Computed values

| Formula | Space group | System | Functional | Remark | Result |
|---|---|---|---|---|---|
| RhSi | Pnma, No. 62 | interstitial I atom, host Si forced off its site and replaced there by I, exposed to 1 bar HI + 1 bar H$_2$, compound formation suppressed | PBEsol on rescaled r2SCAN geometries | not checked against measurements; the lowest interstitial has a host atom off its site, which may take a high barrier to reach; the small cell strains the interstitial, raising its energy | base-10 logarithm of the solid solubility of iodine at 100 °C in atoms per matrix atom -85.9; base-10 logarithm of the solid solubility of iodine at 400 °C in atoms per matrix atom -50.0; base-10 logarithm of the solid solubility of iodine at 800 °C in atoms per matrix atom -33.2 |
| bare Rh(111) | - | band of the C-O stretch of CO bonded to Ni and Rh (2 modes per cell) at the reacting site after the step Ni(CO)4 → Ni(CO)3* + CO*, 1.0 nm² cell | r2SCAN+rVV10 | such values missed their lab check in r2SCAN+rVV10; the product may have lower forms | mean harmonic wavenumber weighted by IR intensity 1907 cm-1 |
| PtSSe-on-GaS bilayer, AbbA CaB stacked, with the PtSSe layer ordered S-Pt-Se upward | - | registry given bottom first, anions in caps, strained to a shared lattice constant a | r2SCAN+rVV10 | not checked against measurements | E$_{rel}$ vs. AbbA BcA stacking 2.56 meV per unit cell; vertical separation between the closest atomic planes of neighboring layers 3.055 Å; change in electrostatic potential from the bottom vacuum to the top vacuum 620.2 mV; interlayer shear phonon frequency with the layers treated as rigid 16.6 cm-1; rigid-layer breathing mode frequency 28.9 cm-1; bottom-to-top interlayer electron transfer Δn 3.04 ×10¹² cm⁻² |
| Al$_2$MgO$_4$ spinel | Fd$\bar{3}$m, No. 227 | Zr substitutional on Mg | DD-RSH-CAM | - | emission bandwidth at room temperature for hole capture by a center of charge +1 0.87 eV |
| clean W(110) surface | - | Zr atom (bonded to 4 Cl, and to 4 W of the surface) of intact adsorbed ZrCl4, θ = 0.88 nm⁻² | RPBE ΔSCF on r2SCAN+rVV10 geometries | not checked against measurements; partly dissociated, with a bond stretched by over 18%; less sure for a transition metal in a compound | Zr 3d5/2 BE shift from Zr with 4 bonded Cl neighbors in ZrCl$_4$ vapor (WF of the adsorbate-free surface added) -4.71 eV |
| amorphous In-Zn-O with In:Zn = 1:2 | - | In atom (bonded to 6 O; 3.12 Å from the defect) at an O vacancy with one H 4.2 Å away (charge -1; as H on metal; the missing O was bonded to 2 In and 2 Zn; the metals nearest to the vacant site are In at 1.6 Å, Zn at 2.0 Å, Zn at 2.5 Å, In at 3.1 Å and Zn at 3.3 Å) | LAK on r2SCAN geometries | such values missed their lab check, which had only other elements; a learned potential made the glass; it may ionize in a larger cell; metals trap two of the electrons, and in HSE06 such forms are almost never as stable as charge +1 | nuclear quadrupole interaction constant C_Q(¹¹⁵In) 166 MHz |
| Ir(111)-(2×2)-O (fcc hollow, 1/4 ML) | - | band of the O-H stretch of weakly hydrogen-bonded OH bonded to two Ir (one mode per cell) at the reacting site after the step RuCp2 → C10H9Ru* + H* (RuCp2 dissociates at a C-H bond of a ring), 1.0 nm² surface cell | r2SCAN+rVV10 | not checked against measurements; the product may have lower forms | absolute IR intensity A per cell (E-field perpendicular to the surface) 12 km/mol |
| SiH$_2$CH$_3$(a) → CH$_3$(a) + SiH$_2$(a) on the platinum (111) surface | - | - | rev-vdW-DF2 | not checked against measurements | reaction energy with each species adsorbed separately -0.53 eV |
| NH$_2$OH-induced In-O bond rupture in the In(OH)$_2$(H$_2$O)-OIn(OH)$_2$(H$_2$O) cluster model of In$_2$O$_3$ in aqueous media with the reagent's O as the donor atom | - | explicit solvation by 3 further H2O, 1 mol dm⁻³ etchant, mechanism in which the metal first coordinates the new ligand | LC-ωPBE-D3(BJ)/SMD//B3LYP-D4 | this method missed its lab check; includes the metal's uptake of water; the metal may hold too few waters; forms with a further bridge, which can be much lower, were left out | free energy of the pre-reaction complex with respect to the isolated reactants at 25 °C -35.6 kJ mol⁻¹; Gibbs free energy of the first transition state (In-N bond formation) relative to the separated reactants at 25 °C -21.8 kJ mol⁻¹; relative Gibbs energy of intermediate 1 (bond intact, new group other than H2O on the metal center, 25 °C, separated reactants = 0) -62.4 kJ mol⁻¹; Gibbs energy of TS II relative to the separated reactants, In–O bond formation and In–N bond cleavage, 25 °C -12.7 kJ mol⁻¹; relative Gibbs energy ΔG of INT2 (bond uncleaved, incoming non-water group bound to the metal, 25 °C, separated reactants as zero) -43.3 kJ mol⁻¹; ΔG$_{PC}$ relative to isolated reactants (T = 25 °C) -22.9 kJ mol⁻¹ |
| amorphous In-Ga-Zn oxide (In:Ga:Zn = 5:1:6) | - | H atom (of a hydroxyl; nearest O at 0.984 and 1.92 Å; its O has Zn at 2.01 Å (which has 4 O), In at 2.21 Å (6 O), In at 2.22 Å (6 O)) at interstitial H (charge +1; as a hydroxyl; nearest metals Zn at 2.4 Å, Ga at 2.5 Å, In at 2.7 Å, In at 2.7 Å and In at 3.0 Å) | LAK on r2SCAN geometries | such values missed their lab check, which had only other elements; a learned potential made the glass; includes a lasting rearrangement of the glass | quadrupolar coupling C_Q(²H) 0.237 MHz; η (EFG) 0.02 |
| bare a-Al$_2$O$_3$ | - | etch step ClF3(g) → ClF2 (on 1 Al and 1 O) + F (on 1 Al) (ClF3 breaking its Cl-F bond), cell area 1.11 nm² | HSE06-D3(BJ)//r2SCAN+rVV10 | not checked against measurements; one patch of a glass that a learned potential made | adsorption energy of the pre-reaction complex (negative if exothermic) -0.93 eV |
| fluorine-terminated anatase TiO$_2$(101) with 5.2 terminal and 5.2 bridging F atoms per square nanometre | - | surface Ti atom (bonded to 4 O and F, and to I of the adsorbate; 1.7 Å below the adsorbate-free surface's top heavy atom) beside reacted SiH2I2 (split into FH2ISi (with F from the slab, with no bond to the surface) and I (on Ti)), θ = 0.86 nm⁻² | r2SCAN ΔSCF on r2SCAN+rVV10 geometries | its lab check passed, but had no case like this; other products may be lower; less sure, as electrons probably drifted into a level that the hole pulls down; less sure for a transition metal in a compound | Ti 2p3/2 binding energy shift relative to the substrate peak -0.44 eV; final-state relaxation term in BE(Ti 2p3/2) − BE(substrate Ti 2p3/2) -0.19 eV |
| α-cristobalite SiO2(101) with 4.9 single silanols per nm² | - | C atom (in C6H15O6Si; bonded to 3 H and C; one of 3 alike) of the adsorbed product of the step O-Si(OEt)3* + O3 → O-Si(OEt)2(OCHMe-OOOH)* (earlier: Si(OEt)4 binds at O-H and loses OEt as EtOH), coverage 0.61 per nm² | r2SCAN ΔSCF on r2SCAN+rVV10 geometries | its lab check passed, but had no case like this; the product may have lower forms | C 1s core-level binding energy (CLBE, from the surface's pre-adsorption vacuum level, aligned to one measured peak) 290.74 eV |
| O vacancy near the interface of Hf$_{0.5}$Zr$_{0.5}$O$_2$ on SiO$_2$ on Si(001) | - | 0.9 Å into amorphous SiO$_2$ from interface 2, the first SiO$_2$/Hf$_{0.5}$Zr$_{0.5}$O$_2$ interface, site bonded to 1 Si + 1 Zr | HSE06 | one site in one model; includes a wider rearrangement of the stack; this method missed its lab check | Hubbard U of the defect level, U_eff, with q = +1 as the middle charge state -3.56 eV |
| amorphous InGaZnO$_4$ quenched at 270 K/ps | - | O atom (bonded to 2 In and 2 Zn; 3.51 Å from the defect) at an O vacancy with one H 3.0 Å away (charge -1; as H on metal; the missing O was bonded to 1 In, 1 Ga and 1 Zn; the metals nearest to the vacant site are Zn at 1.6 Å, In at 2.0 Å, Ga at 2.5 Å, Zn at 3.1 Å and Zn at 3.5 Å) | r2SCAN | such values missed their lab check; a learned potential made the glass; it may ionize in a larger cell; metals trap two of the electrons, and in HSE06 such forms are almost never as stable as charge +1; includes a lasting rearrangement of the glass | electric quadrupole coupling constant C_Q of the O-17 nucleus 2.93 MHz; η (EFG) 0.58 |
| GaAs(110)-supported Re_2 cluster (bare support) | - | lowest-energy isomer identified, without surface reaction | PBEsol | the same calculation in r2SCAN+rVV10 missed its lab check; may include a change of the surface itself; an atom lies within the surface; rests on an intact structure that is metastable against reacting with the surface; the flat form isn't level | binding energy per atom relative to isolated adatoms (positive = bound) 0.74 eV; detachment energy of one atom to an isolated adatom 1.48 eV; formation energy per atom relative to the bulk metal 3.40 eV; average energy per atom needed to remove all atoms of the cluster from the surface to vacuum as free atoms 5.39 eV |
| beta-N$_4$Si$_3$ | P6$_3$/m, No. 176 | P–Hf complex ($\mathrm{P_{Si}}$–$\mathrm{Hf_{Si}}$), charge -1, atom: Hf with 5 N at 2.01 to 2.30 Å, part of the defect | r2SCAN | - | ground-state Bader charge of Hf 2.40 e |
| monoclinic ZrO$_2$($\bar{1}$11) hydroxylated to 4.5 bridged OH groups/nm² | - | surface O atom (bonded to 2 Zr, and to Si of the adsorbate; 0.1 Å below the adsorbate-free surface's top heavy atom) beside the adsorbed product of the step O-H* + SiH(NMe2)3 → O-SiH(NMe2)2* + HNMe2, θ = 0.75 nm⁻² | PBEsol ΔSCF on r2SCAN+rVV10 geometries | its lab check passed, but had no case like this; the product may have lower forms | O 1s core-level binding energy (CLBE, from the surface's pre-adsorption vacuum level, aligned to one measured peak) 535.36 eV; O 1s binding energy shift relative to the substrate peak 0.53 eV |
| the reaction SiHF3* → SiHF2* + F* on Co/Si-terminated CoSi2(110) | - | - | harmonic transition-state theory on optB88-vdW//rev-vdW-DF2 | the same calculation in rev-vdW-DF2 missed its lab check on barriers; it probably has a faster way to split | base-10 logarithm of the forward reaction rate constant in s⁻¹ at 200 °C 1.3; base-10 logarithm of the forward reaction rate constant in s⁻¹ at 300 °C 3.1; base-10 logarithm of the forward reaction rate constant in s⁻¹ at 400 °C 4.3; log10(k$_{rev}$/s⁻¹) at 300 °C, per site at unit coverages 1.4; log10 of the reactive sticking probability at 300 °C -9.8 |
| gaseous SbH(NEtMe)2 | - | name: bis(ethylmethylamido)hydridoantimony | binary-encounter-Bethe (BEB) theory on Hartree-Fock orbitals with an ωB97M-V threshold | not checked against measurements | electron collisional ionisation rate coefficient in a Maxwellian plasma with kT_e = 2 eV 9.2e-16 m³/s; electron collisional ionisation rate coefficient in a Maxwellian plasma with kT_e = 3 eV 6.1e-15 m³/s; electron collisional ionisation rate coefficient in a Maxwellian plasma with kT_e = 5 eV 3.6e-14 m³/s; electron collisional ionisation rate coefficient in a Maxwellian plasma with kT_e = 10 eV 1.8e-13 m³/s |
| reaction of adsorbed CH$_3$CH$_2$OH with adsorbed Cl to give adsorbed CH$_3$CH$_2$O and adsorbed HCl on Ru(0001) pre-covered with 5.9 Cl atoms per nm² | - | supercell area of 1.02 nm² | r2SCAN+rVV10//rev-vdW-DF2 | not checked against measurements | reaction energy with each species adsorbed separately 1.04 eV |
| a-In–Ga–Zn–O with cation ratio In:Ga:Zn = 1:2:1 | - | Zn atom (bonded to 5 O; to 4 O without the defect; 2.99 Å from the defect) at an O vacancy (charge +2; the missing O was bonded to 2 In and 1 Ga; nearest metals Ga at 2.4 Å, In at 2.4 Å, In at 2.4 Å, Zn at 3.0 Å and In at 3.6 Å) | r2SCAN | such values missed their lab check; a learned potential made the glass | ⁶⁷Zn NQCC (C_Q) -21.9 MHz; η (EFG) 0.40 |
| wurtzite GaN | P6$_3$mc, No. 186 | Li–In complex ($\mathrm{Li_{Ga}}$–$\mathrm{In_{Ga}}$), charge -1, spin 1/2, about Cs symmetry, nucleus: N with 4 Ga at 1.95 to 1.96 Å, 2.98 Å from the atom with the most spin, mean of 2 alike | r2SCAN on HSE06 geometries | in a test radical the isotropic part was over 25% off the all-electron value | a$_{iso}$(¹⁴N) 4.66 MHz; ¹⁴N anisotropic hyperfine constant b (A∥ = a + 2b) 2.77 MHz |
| Bi_5 cluster supported on a WS$_2$ monolayer | - | adsorbed without reacting with the surface | r2SCAN+rVV10 | this method missed its lab check | relative energy of the upright or heaped isomer with respect to the flat-lying isomer -1.03 eV |
| gaseous Mg(OH)(acac) | - | name: (acetylacetonato)(hydroxo)magnesium | binary-encounter-Bethe (BEB) theory on G0W0 levels//ωB97X-D3(BJ) | not checked against measurements | total ionization cross section at an incident electron energy of 70 eV 19.8 Å²; total ionization cross section at an incident electron energy of 100 eV 19.6 Å²; total ionization cross section at an incident electron energy of 200 eV 15.9 Å²; total ionization cross section at an incident electron energy of 500 eV 9.55 Å²; total ionization cross section at an incident electron energy of 1000 eV 5.84 Å² |
| a-In–Ga–Zn–O with cation ratio In:Ga:Zn = 2:1:3 | - | O atom (bonded to 1 In, 1 Ga and 1 Zn at 1.89 to 2.10 Å), non-defective cell, melt-quench realization 5 | r2SCAN with semicore states | such values missed their lab check; a learned potential made the glass | electric quadrupole coupling constant C_Q of the O-17 nucleus 5.21 MHz |
| single V adatom at a close-packed step on V(110) | - | - | transition-state theory on r2SCAN+rVV10 with PBEsol's prefactor | this method missed its lab check on barriers; functionals disagree on its spin; the prefactor is assumed, and may be tenfold off | exchange rate per path for step descent at 25 °C 52000 s⁻¹; exchange rate per path for step descent at 100 °C 1.8e+06 s⁻¹; exchange rate per path for step descent at 250 °C 1e+08 s⁻¹; exchange rate per path for step descent at 400 °C 9.7e+08 s⁻¹ |
| oxygen-vacancy–hydrogen complex near the interface of an amorphous Hf$_{0.5}$Zr$_{0.5}$O$_2$ film on amorphous SiO$_2$ | - | at a depth of 0.3 Å in amorphous Hf$_{0.5}$Zr$_{0.5}$O$_2$ from interface 1 | r2SCAN | one site in one model; includes a wider rearrangement of the stack; its depth differs with its charge; the same calculation in HSE06 missed its lab check | +1/-1 CTL referenced to the VBM of amorphous Hf$_{0.5}$Zr$_{0.5}$O$_2$ 3.20 eV |
| Ta(110) whose terrace holds 0.8 Cl atoms per nm² | - | etch step *TaCl2 + *Cl → TaCl3(g) (the Ta is an adatom, and takes Cl from the terrace), 1.23 nm² supercell | r2SCAN+rVV10 | the saddle may be that of another motion | r(Ta-Cl) at the TS, bond formed 2.68 Å; length of the shortest of 3 scissile Ta-Cl bonds in the transition-state geometry 2.57 Å; Ta–Cl separation at the saddle point (longest of 3 bonds broken in the reaction) 2.70 Å; lower bound on the magnitude of the transition-state imaginary frequency 45 cm-1 |
| wurtzite AlN | - | interstitial Fe atom, +3 charge state with 1 unpaired spin, without phonon-carrier scattering, isotropic average | PBEsol (partly with r2SCAN force constants) + T-matrix and Boltzmann transport | the same calculation in r2SCAN missed its lab check on dopants that give free carriers; the defect's scattering is probably a little low; leaves out scattering by the defect's spin or reorientation | defect concentration at which κ$_{latt}$(300 K) is 10% below its defect-free value 5.6e+18 cm^-3; defect concentration at which κ$_{latt}$(300 K) is 50% below its defect-free value 7.1e+19 cm^-3 |
| SiH3OC(CH3)(CHC(CH3)(O)) adsorbed on Ni/Si-terminated NiSi(010) (axes b < a < c) | - | - | optB88-vdW//rev-vdW-DF2 | the same calculation in rev-vdW-DF2 missed its lab check on binding energies; a lower, chelated state may have been missed | G$_{ads}$ (harmonic), 10 Pa, 200 °C -1.30 eV; G$_{ads}$ (harmonic), 10 Pa, 300 °C -0.94 eV; G$_{ads}$ (harmonic), 10 Pa, 400 °C -0.59 eV |
| a-In–Ga–Zn–O with cation ratio In:Ga:Zn = 3:1:2 | - | O atom (bonded to 3 In and 1 Ga; 2.73 Å from the defect) at an O vacancy with one H 2.0 Å away (charge -1; as H on metal; the missing O was bonded to 3 In; the metals nearest to the vacant site are In at 1.7 Å, In at 1.7 Å, In at 2.2 Å, Ga at 3.6 Å and Ga at 3.6 Å) | HSE06 on r2SCAN geometries | such values missed their lab check; a learned potential made the glass; metals trap two of the electrons, and in HSE06 such forms are almost never as stable as charge +1 | electric quadrupole coupling constant C_Q of the O-17 nucleus -3.06 MHz |